Simulation summary

At the r2SCAN+rVV10 with HSE06 band edges level, the tetragonal BiOBr (001)/cubic Si (110) heterointerface, lattice match 3 shows a hole barrier from the film into the substrate of -2.38 eV and an electron barrier from the substrate into the film of -0.699 eV. According to r2SCAN+rVV10 with HSE06 band edges, the tetragonal Cs$_{2}$HgO$_{2}$ (101)/monoclinic BiVO$_{4}$ (110) heterointerface has a hole barrier from the film into the substrate of 0.979 eV and an electron barrier from the substrate into the film of 1.25 eV. At the r2SCAN+rVV10 with HSE06 band edges level, the orthorhombic Ba$_{3}$P$_{4}$ (010)/wurtz-stannite Cu$_{2}$ZnSiS$_{4}$ (010) heterointerface shows a hole barrier from the film into the substrate of 1.40 eV and an electron barrier from the substrate into the film of -0.231 eV. At the r2SCAN+rVV10 with HSE06 band edges level, P-3m1 La2O3(0001) on P63/m Si3N4(0001) shows a hole barrier from the film into the substrate of -2.13 eV and an electron barrier from the substrate into the film of -2.65 eV.